Simulation summary

Compound, System, Functional, Remark, Energetically favoured charge state with EF at the top of the Si0.75Ge0.25 valence band [e], Lowest-energy charge state with the Fermi level at the Si0.75Ge0.25 CBM [e]
interstitial H near the interface of SiO2 on Si0.75Ge0.25(001) strained to Si, "0.9 Å into the amorphous SiO2 from interface 2, bonded to 1 O at charge +1, bonded to 1 Si at charge -1", r²SCAN, one site in one model; shallow levels aren't counted; its rebonding leaves an atom further out short of a bond; a lower state of another sort isn't counted, 1, -1